crystal	space group	system	experimental value	theory	remark	result
In$_2$GaAlP$_4$(010) surface	Cm	10.0 Å film	-	PET-MAD-S 1.6 (machine-learned potential)	-	surface energy σ 0.80 J m-2
Cd$_5$S$_2$SeTe$_2$	Cm	neutral vacant sulfur site (Va$_{\mathrm{S}}$) (site 1 of 2), 30-atom cell	-	GGA-PBEsol	-	average outward displacement of the defect's nearest neighbors -0.168 Å; largest displacement of a host atom 0.773 Å
Y2ScAlN4	R3m	(11-20) surface, 8.2 Å film	-	GGA-PBE	-	surface energy σ 1.94 J m-2
zinc-blende GaSb(110) surface	-	11.0 Å film	electron affinity = 4.06 eV (single crystal, (110) face, photoelectric threshold minus gap)	DFT-LDA	-	EA 4.37 eV
AgTlTe(010) surface	Pnma	7.3 Å film	-	r2SCAN meta-GGA	-	mean nearest-neighbour distance 2.907 Å; geometric slab thickness excluding atomic radii 5.254 Å; closest atom–atom distance 2.745 Å
Ti$_3$Co$_3$SiGe$_2$	P-6	-	-	PET-OMat-S (machine-learned potential)	-	Hill shear modulus 80.13 GPa; VRH Young's modulus 207.4 GPa; Γ-point frequency of the computational cell's topmost phonon branch 404.9 cm-1; enthalpy of mixing ΔH$_{mix}$ from the P31m end members TiCoGe and TiCoSi 3.800 meV/atom; Poisson's ratio ν$_H$ in the Hill approximation 0.294; polycrystalline longitudinal sound velocity 6.387 km/s
ZrOS	P3m1	sheet, 3 layers	-	rev-vdW-DF2	-	mean nearest-neighbour distance 2.279 Å; separation of the outermost nuclei along the surface normal 12.82 Å; mean layer spacing 5.193 Å
BaSrZrTiO6	Pmmm	-	-	HSEsol	doubtful: it includes the strain energy of another functional's geometry	enthalpy of mixing ΔH$_{mix}$ from the P4/mmm end members Ba$_2$ZrTiO$_6$ and Sr$_2$ZrTiO$_6$ 2.083 meV/atom
Ta2NbGe4Si2	-	(001) film, about 13 Å thick (on the ordered crystal's own axes)	-	DFT-LDA	-	work function 4.58 eV
NiAl	-	(110) thin film, about 8 Å thick, with Ga for the outermost Al	-	vdW-DF	-	DOS within ~0.2 eV of E$_F$ 0.527 states/eV per atom
Zr$_2$CN	Pmmm	oxygen-for-nitrogen substitution (O$_{\mathrm{N}}$), under +3% of biaxial strain in the (100) plane ({110} on the underlying cubic axes), 1 in 8	-	DFT-LDA	-	DOS within ~0.4 eV of E$_F$ 0.269 states/eV per atom
zinc-blende MgSe	F-43m	I substituting for Se, 12.5% I	-	GGA-PBE	doubtful	total magnetic moment per cell 0.000 μ_B; largest single-site spin moment (m$_{max}$) 0.000 μ_B